First-principles data

r2SCAN predicts that RbGaH₄ (#141) has a magnetic moment of 0.00 μB/atom.
PBEsol predicts that CaBeGa (#187) has a magnetic moment of 0.00 μB/atom.
r2SCAN+rVV10 gives CdZrF₆ (cadmium hexafluorozirconate) (#148) a magnetic moment of 0.00 μB/atom.
r2SCAN+rVV10 predicts that Ir₃Te₅Se (#157) has a magnetic moment of 0.00 μB/atom.
PBEsol gives KYPt2Sb2 (P63/mmc) a magnetic moment of 0.00 μB/atom.
r2SCAN gives pseudobrookite-type Sc₂TiO₅ a magnetic moment of 0.00 μB/atom.
r2SCAN predicts that PbP₂O₇ (#19) has a magnetic moment of 0.00 μB/atom.
r2SCAN gives CaNi₂B₂N (#139) a magnetic moment of 0.00 μB/atom.
r2SCAN+rVV10 predicts that La₃Cu₂Si₄ (#189) has a magnetic moment of 0.10 μB/atom.
r2SCAN+D4 predicts that SO₃ (sulfuric anhydride) (#14) has a magnetic moment of 0.00 μB/atom.
r2SCAN gives PdAuBi₂ (#164) a magnetic moment of 0.00 μB/atom.
r2SCAN+rVV10 gives Ti2GaN (P63/mmc) a magnetic moment of 0.00 μB/atom.
r2SCAN gives NaMnP (#129) a magnetic moment of 0.00 μB/atom.
r2SCAN predicts that K3P4F3 (P2/m) has a magnetic moment of 0.00 μB/atom.
r2SCAN+rVV10 predicts that Cs₂AuCl₄ (#65) has a magnetic moment of 0.00 μB/atom.
r2SCAN gives W₄Cr (#87) a magnetic moment of 0.00 μB/atom.
r2SCAN+rVV10 gives K₂NiTe₂ (#71) a magnetic moment of 0.00 μB/atom.
r2SCAN predicts that VMo₃C₄ (#160) has a magnetic moment of 0.07 μB/atom.
r2SCAN gives Mg₂ZnF₆ (#136) a magnetic moment of 0.00 μB/atom.
HSE06 predicts that Ta₂O₅ (tantalum(V) oxide) (#82) has a magnetic moment of 0.00 μB/atom.
rev-vdW-DF2 gives Hg₅O₃ (#5) a magnetic moment of 0.00 μB/atom.
r2SCAN+rVV10 gives Cd₃I₄Cl₂ (#59) a magnetic moment of 0.00 μB/atom.
r2SCAN predicts that Li₁₁Cu₇Sb₂ (#164) has a magnetic moment of 0.00 μB/atom.
r2SCAN+rVV10 gives LaOs₂GeSi (#107) a magnetic moment of 0.00 μB/atom.